Simulation summary

Formula  Space group  System  Theory  Result
Co2Zn2SnGe  Cm  2 + 2 superlattice  r2SCAN  average distance d_avg from Sn to the 6 nearest atoms 2.583 angstrom; average distance d_avg from Ge to the 6 nearest atoms 2.524 angstrom
ZrSnPt2S2Se6  Pm  1 + 1 superlattice  r²SCAN+D3(BJ)  average distance d_avg from Sn to the 6 nearest atoms 2.639 angstrom; average distance d_avg from Zr to the 6 nearest atoms 2.661 angstrom
Pd2AlSn  P21/c  2 + 2 superlattice  r2SCAN  average distance d_avg from Sn to the 6 nearest atoms 2.745 angstrom; average distance d_avg from Al to the 6 nearest atoms 2.553 angstrom
Mg₂SnGeO₆  Amm2  m/n superlattice, m = 2, n = 2  r2SCAN  average distance d_avg from Sn to the 6 nearest atoms 2.063 angstrom